Computed values

| Formula | Space group | System | Functional | Remark | Result |
|---|---|---|---|---|---|
| Mo4Ti | R-3m, no. 166 | - | PET-OMat-S (machine-learned potential) | without LO-TO splitting | highest zone-center phonon 270 cm⁻¹ |
| Sr2InSi | Amm2 | - | PBEsol | doubtful | phonon-limited resistivity at 300 K 64.3 μΩ cm |
| AlCoNbNi | F-43m, no. 216 | +2% axial strain in the [111] direction | HSE06 | doubtful | volume 13.5 Å³ per atom |
| PtS | P4_2/m, no. 84 | under biaxial strain of +1.5% in the (001) plane, other dimensions fixed | SevenNet-l3i5 (machine-learned potential) | - | energy relative to the unstrained cell 6.900 meV/atom; mean in-plane stress, positive in tension 4.009 GPa |
| L12 Fe3Ga | Pm-3m | -1% biaxial strain in the (001) plane | HSE06 | - | lowest optical phonon at the zone centre (negative if imaginary) 179.2 cm⁻¹ |
| rhombohedral Sb | R-3m, no. 166 | -3% biaxial strain parallel to (10-10) | r2SCAN+SOC | - | density of states within about 0.2 eV of the Fermi level 0.080 states/eV per atom |
| MgSTe3Zn3 | Pmm2, no. 25 | - | PET-OMAD-S (machine-learned potential) | - | shear modulus (Hill average) 19.91 GPa; Young's modulus (Hill average) 52.48 GPa; highest zone-centre vibration of the computed cell 283.3 cm⁻¹; Poisson's ratio (Hill average) 0.318; longitudinal speed of sound in a polycrystal 3.888 km/s; transverse speed of sound in a polycrystal 2.007 km/s |
| AlMn | P4/mmm, no. 123 | under 15 GPa | BEEF-vdW | - | volume 11.8 Å³ per atom |